Computed values

| Crystal | Space group | System | Theory | Remark | Result |
|---|---|---|---|---|---|
| clean (110) surface of InP | - | neutral Te atom on P's site, surface supercell of 1.47 nm² | HSE06-D3(BJ)//r2SCAN+rVV10 | r2SCAN+rVV10 missed its lab check; its electronic state is in doubt; may include the trapping of the dopant's carrier | segregation energy from the sixth atomic layer to the top atomic layer (negative if favourable) -1.35 eV; segregation energy from the sixth atomic layer to the second atomic layer (negative if favourable) -0.54 eV; segregation energy from the sixth atomic layer to the third atomic layer (negative if favourable) -0.40 eV; segregation energy from the sixth atomic layer to the fourth atomic layer (negative if favourable) -0.18 eV |
| sapphire (Al₂O₃) | - | (La_Al–Y_Al) defect complex, charge +2, spin 1, about C1 symmetry, nucleus: O with 3 Al at 1.88 to 1.97 Å, 1 O at 2.14 Å and 1 Y at 2.52 Å, 7.27 Å from the atom with the most spin | HSE06 | - | isotropic ¹⁷O hyperfine coupling a -30.6 MHz; axial ¹⁷O hyperfine coupling b (A∥ = a + 2b) -41.7 MHz; quadrupole coupling eQVzz/h of ¹⁷O -8.09 MHz; field-gradient asymmetry η 0.35; net spin on the atom (in its Voronoi cell) 0.510 electrons; net s spin on the atom (in its PAW sphere) 0.011 electrons |
| bare RuAl(110) | - | ordered monolayer of the thiol C12H26S (R-SH → RS* + ½ H2, R = dodecyl), 5.32 molecules per nm², 2 per cell | rev-vdW-DF2 | r2SCAN+rVV10's magnetism here may be an artefact | number of gauche bonds in the tails 0 per cell; mean number of bonds to the surface 2 per molecule; mean bond length from the molecule's S to the surface's Ru 2.35 Å |
| C–O bond scission in CO* to give C* and O* on Mo(110) at a precoverage of 8.9 Cl/nm² | - | A = 1.12 nm² | harmonic transition-state theory on optB88-vdW//rev-vdW-DF2 | the same calculation in rev-vdW-DF2 missed its lab check on clean surfaces' barriers; the surface itself rearranges; the layer rearranges into a higher form than its reference, and a lower one may exist; the barrier may be too high, as the path starts above the reactants' lowest state | log10 of the backward rate constant in s⁻¹ (300 °C, per site at unit coverages) -11.8 |
| transition state of the gas-phase protolysis Al(CH3CH(CH3)O)(CH3)2 + CH3CH2OH → Al(CH3CH(CH3)O)(CH3CH2O)(CH3) + CH4 | - | on the singlet surface | ωB97X-D3(BJ) | - | Al-C distance (breaking bond) 2.14 Å; Al-C Mayer bond order (breaking bond) 0.67; H-O distance (breaking bond) 1.19 Å; H-O Mayer bond order (breaking bond) 0.45; Al-O distance (forming bond) 1.86 Å; Al-O Mayer bond order (forming bond) 0.64 |
| HfO2 | Pca21 | Mg on Hf's site next to interstitial H, charge 0, spin 1/2, about C1 symmetry | PBEsol on HSE06 geometries | this charge is never the stable one; the electron may be partly the host's own | net spin on all the H atoms 0.00 electrons; net spin on all the Hf atoms -0.02 electrons; net spin on all the Mg atoms 0.00 electrons; net spin on all the O atoms 1.03 electrons |
| RuCp2 adsorbed on bare tetragonal SrTiO3(001), TiO2-ended | - | molecular adsorption, coverage 0.83 nm⁻² | HSE06-D3//r2SCAN+rVV10 | not checked against measurements; the real surface's reconstruction is left out | adsorption energy (negative if bound) -1.17 eV |
| Si₂CN₄ | No. 41 | Be_C center | r2SCAN | this charge state isn't settled | Bader charge of the Be atom (defect charge +4) 1.74 e; Bader charge of the Be atom (defect charge +3) 1.73 e; Bader charge of the Be atom (defect charge 0) 1.70 e; Bader charge of the Be atom (defect charge -1) 1.69 e; Bader charge of the Be atom (defect charge -2) 1.71 e |
| bare anatase TiO2(101) | - | F atom (in C4F6; bonded to C; F-C 1.34 Å; one of 3 alike) of reacted hexafluorobutadiene (rearranged), coverage 0.86 per nm² | PBEsol ΔSCF on r2SCAN+rVV10 geometries | not checked against measurements; other products may be lower | core-level F 1s binding-energy shift (relative to F bonded to C in gaseous C4F6, F-C 1.31 Å) -1.36 eV |
| O-site F in amorphous In-Zn mixed oxide ([In]:[Zn] = 5:1) | - | O site with d(O–Zn) = 2.07 Å and d(O–In) = 2.16, 2.19, 2.33 Å in the defect-free cell | HSE06 | a learned potential made the glass; not checked against measurements; one site in one model; includes a lasting rearrangement of the glass | Fermi level, counted upwards from the conduction band minimum, at which the ion takes two electrons and parts into a neutral O vacancy and a distant ion (charge +1) 1.44 eV |
| CHF₃/Si(111):CH₃, with each top-layer Si bonded to a single CH₃ | - | molecular adsorption, coverage 0.87 nm⁻² | r2SCAN+rVV10 | - | shortest nonbonded distance from adsorbate F to surface H 2.72 Å; largest change in C-F bond length on adsorption 0.003 Å; largest change in C-H bond length on adsorption 0.000 Å |
| OH-terminated α-cristobalite SiO₂(101) with 4.9 single Si-OH groups per nm² | - | band of the antisymmetric Hf-Cl stretch of Cl bonded to Hf (one mode per cell) at the reacting site after the step Mg-O-H* + HfCl4 → Mg-O-HfCl3* + HCl (earlier: MgCp2 binds at O-H and loses Cp as CpH, then H2O replaces the grafted group's Cp with OH, releasing CpH), simulation cell of 1.6 nm² | rev-vdW-DF2 | such values missed their lab check in r2SCAN+rVV10; the product may have lower forms; less sure, as it couples to atoms that were held | harmonic wavenumber 375 cm-1 |